First-principles data

KNb4O5F [P4/mmm] (r2SCAN structure) was studied in r2SCAN + SOC + Boltzmann transport with a constant relaxation time (remark: the same calculation in r2SCAN missed its lab check on Hall coefficients for a constant mean free path; a component's sign depends on the scattering that is assumed; so anisotropic that a polycrystal's value can lie far from the mean), where its weak-field ordinary Hall coefficient at 295 K with the magnetic field along the a axis equals -8.90 ×10⁻¹⁰ m³/C, its ordinary Hall coefficient R0 in the low-field limit (T = 295 K, H ∥ c, negative for electrons) equals 4.49 ×10⁻¹⁰ m³/C and its orientationally averaged weak-field ordinary Hall coefficient at 295 K equals -4.44 ×10⁻¹⁰ m³/C. LiLaBi2 [P4/nmm] (r2SCAN-optimized geometry) was studied in r2SCAN + Boltzmann transport with a constant relaxation time (remark: this method missed its lab check on Hall coefficients for a constant mean free path; without dispersion, so weakly bound layers or chains may lie too far apart; so anisotropic that a polycrystal's value can lie far from the mean), where its weak-field ordinary Hall coefficient at 295 K with the magnetic field along the a axis equals -30.7 ×10⁻¹⁰ m³/C, its ordinary Hall coefficient R0 in the low-field limit (T = 295 K, H ∥ c, negative for electrons) equals 0.556 ×10⁻¹⁰ m³/C and its orientationally averaged weak-field ordinary Hall coefficient at 295 K equals -20.3 ×10⁻¹⁰ m³/C. β1-NiZn [P4/mmm] (r2SCAN structure) was studied in r2SCAN + Boltzmann transport with a constant relaxation time (remark: this method missed its lab check on Hall coefficients for a constant mean free path; so anisotropic that a polycrystal's value can lie far from the mean), where its weak-field ordinary Hall coefficient at 295 K with the magnetic field along the a axis equals -0.126 ×10⁻¹⁰ m³/C, its ordinary Hall coefficient R0 in the low-field limit (T = 295 K, H ∥ c, negative for electrons) equals 1.31 ×10⁻¹⁰ m³/C and its orientationally averaged weak-field ordinary Hall coefficient at 295 K equals 0.354 ×10⁻¹⁰ m³/C. Within r2SCAN + Boltzmann transport with a constant relaxation time, CoZn13 [C2/m] (r2SCAN structure, axes c < b < a) (remark: this method missed its lab check on Hall coefficients for a constant mean free path) is found to have an orientationally averaged weak-field ordinary Hall coefficient at 295 K of 2.61 ×10⁻¹⁰ m³/C. Y2Ni2Ga [Immm] (r2SCAN structure, axes a < b < c) was studied in PBEsol + Boltzmann transport with a constant mean free path (remark: the same calculation in r2SCAN missed its lab check; a component's sign depends on the scattering that is assumed; so anisotropic that a polycrystal's value can lie far from the mean), where its weak-field ordinary Hall coefficient at 295 K with the magnetic field along the a axis equals 0.854 ×10⁻¹⁰ m³/C, its normal Hall coefficient at 295 K (low field along b, negative for n-type conduction) equals 3.73 ×10⁻¹⁰ m³/C, its ordinary Hall coefficient R0 in the low-field limit (T = 295 K, H ∥ c, negative for electrons) equals 3.57 ×10⁻¹⁰ m³/C and its orientationally averaged weak-field ordinary Hall coefficient at 295 K equals 2.72 ×10⁻¹⁰ m³/C. Zr5Pt3 [P63/mcm] (r2SCAN-optimized geometry) was studied in r2SCAN + SOC + Boltzmann transport with a constant relaxation time (remark: the same calculation in r2SCAN missed its lab check on Hall coefficients for a constant mean free path; may not be converged; so anisotropic that a polycrystal's value can lie far from the mean), where its weak-field ordinary Hall coefficient at 295 K with the magnetic field along the a axis equals -0.657 ×10⁻¹⁰ m³/C, its ordinary Hall coefficient R0 in the low-field limit (T = 295 K, H ∥ c, negative for electrons) equals 3.42 ×10⁻¹⁰ m³/C and its orientationally averaged weak-field ordinary Hall coefficient at 295 K equals 0.703 ×10⁻¹⁰ m³/C. PtTe2 [P-3m1] was studied in PBEsol + Boltzmann transport with electron-phonon scattering (remark: the same calculation in r2SCAN missed its lab check on Hall coefficients for a constant mean free path; without dispersion, so weakly bound layers or chains may lie too far apart), where its weak-field ordinary Hall coefficient at 295 K with the magnetic field along the a axis equals -5.73 ×10⁻¹⁰ m³/C, its ordinary Hall coefficient R0 in the low-field limit (T = 295 K, H ∥ c, negative for electrons) equals -4.56 ×10⁻¹⁰ m³/C, its orientationally averaged weak-field ordinary Hall coefficient at 295 K equals -5.34 ×10⁻¹⁰ m³/C and its 295 K Hall mobility calculated from directional means (phonon scattering only) equals 30 cm² V⁻¹ s⁻¹. La4C2Br5 [Immm] (r2SCAN structure, axes a < b < c) was studied in HSE06 + Boltzmann transport with a constant relaxation time (remark: the same calculation in r2SCAN missed its lab check on Hall coefficients for a constant mean free path; without dispersion, so weakly bound layers or chains may lie too far apart; a component's sign depends on the scattering that is assumed; may not be converged; so anisotropic that a polycrystal's value can lie far from the mean; numerically unsure, as it hardly conducts in one direction), where its weak-field ordinary Hall coefficient at 295 K with the magnetic field along the a axis equals -75.1 ×10⁻¹⁰ m³/C, its normal Hall coefficient at 295 K (low field along b, negative for n-type conduction) equals -17.8 ×10⁻¹⁰ m³/C, its ordinary Hall coefficient R0 in the low-field limit (T = 295 K, H ∥ c, negative for electrons) equals -23.4 ×10⁻¹⁰ m³/C and its orientationally averaged weak-field ordinary Hall coefficient at 295 K equals -38.8 ×10⁻¹⁰ m³/C. Within LAK + Boltzmann transport with a constant mean free path, HfRhGe [P-62m] (r2SCAN-optimized geometry) (remark: the same calculation in r2SCAN missed its lab check) is found to have a weak-field ordinary Hall coefficient at 295 K with the magnetic field along the a axis of 2.13 ×10⁻¹⁰ m³/C, an ordinary Hall coefficient R0 in the low-field limit (T = 295 K, H ∥ c, negative for electrons) of 8.29 ×10⁻¹⁰ m³/C and an orientationally averaged weak-field ordinary Hall coefficient at 295 K of 4.18 ×10⁻¹⁰ m³/C. D022 Al3Nb (r2SCAN-optimized geometry) was studied in HSE06 + Boltzmann transport with a constant mean free path (remark: the same calculation in r2SCAN missed its lab check; the mean Hall coefficient's sign depends on the scattering that is assumed), where its weak-field ordinary Hall coefficient at 295 K with the magnetic field along the a axis equals -22.3 ×10⁻¹⁰ m³/C, its ordinary Hall coefficient R0 in the low-field limit (T = 295 K, H ∥ c, negative for electrons) equals 97.9 ×10⁻¹⁰ m³/C and its orientationally averaged weak-field ordinary Hall coefficient at 295 K equals 17.8 ×10⁻¹⁰ m³/C. Ta5Ge3 [I4/mcm] (r2SCAN-optimized geometry) was studied in r2SCAN + Boltzmann transport with a constant mean free path (remark: this method missed its lab check; the mean Hall coefficient's sign depends on the scattering that is assumed), where its weak-field ordinary Hall coefficient at 295 K with the magnetic field along the a axis equals 1.84 ×10⁻¹⁰ m³/C, its ordinary Hall coefficient R0 in the low-field limit (T = 295 K, H ∥ c, negative for electrons) equals 23.3 ×10⁻¹⁰ m³/C and its orientationally averaged weak-field ordinary Hall coefficient at 295 K equals 9.00 ×10⁻¹⁰ m³/C.